DFT results

Calculations on ordered SnSi₁.₅Ge₀.₅N₄ [Pm] with HSE06@PBE yield a calculated maximum bandgap in the neighbourhood of the Fermi energy of 3.408 eV and a calculated E_gap (HOMO-LUMO) of 3.408 eV.